At the PBE level, TaNbC2 [C2] shows a DOS near E_F (about ±0.4 eV) of 0.586 states/eV per atom. According to r²SCAN, Bi substituting for Si (site 1 of 2) in Pd6GeSi2 [P3] (1 in 6) has a DOS near E_F (about ±0.4 eV) of 0.202 states/eV per atom. According to PBEsol, CoCu [P4/mmm] has a DOS near E_F (about ±0.4 eV) of 1.040 states/eV per atom, a spin polarization near the Fermi level of -67.45 %, a maximum site-projected spin moment of 1.635 μB, a ħω_p (directional average) of 6.463 eV, an unscreened plasma energy in the basal plane of 6.476 eV and a bare c-axis plasma frequency ω_p,c of 6.439 eV. At the r2SCAN+D3(BJ) level, CsCd4As3 [No. 12] shows a DOS near E_F (about ±0.4 eV) of 0.044 states/eV per atom.